Calculated properties

columbite TiO2 (001) surface, 7.3 Å slab by LDA+U (remark: doubtful: it includes the strain energy of another functional's geometry) → surface energy γ 1.80 J/m²; vs measured: TiO2 (rutile, P42/mnm): mean surface energy 2.2 J/m² (anhydrous surface)